InSbTe3 [Pnma, #62], ultrathin sheet, 1-layer / HSE06+D3(BJ) / valence band maximum below the vacuum level 5.21 eV
SnTeS4 [P2/m, #10], ultrathin sheet, N = 2 layers / r²SCAN+D3(BJ) / valence band maximum below the vacuum level 6.13 eV
LiSn3BiTe5, slab cut parallel to the (11-20) plane, thickness: approx. 9 Å, indexing: ordered cell, substitution: Ge for outermost Sn / HSE06 / valence band maximum below the vacuum level 4.79 eV
TlCdInBr6, slab cut parallel to the (11-20) plane, ≈10-Å-thick layer / EV93 / valence band maximum below the vacuum level 6.60 eV
K2CdSbH [P21/m], (010) surface, 9.6 Å film / rMS-RPBEl / valence band maximum below the vacuum level 3.23 eV
InTaO4 [C2/m, #12], (001)-oriented surface, 19.9 Å thick layer / PBEsol / valence band maximum below the vacuum level 8.18 eV
SrZn2F6 [C2/m, #12], (010)-oriented surface, 8.0 Å thick layer / N12 / valence band maximum below the vacuum level 7.72 eV
Pt3Sn2SeS9 [Cm, #8], ultrathin sheet, N = 2 layers / optB88-vdW (remark: doubtful) / valence band maximum below the vacuum level 5.95 eV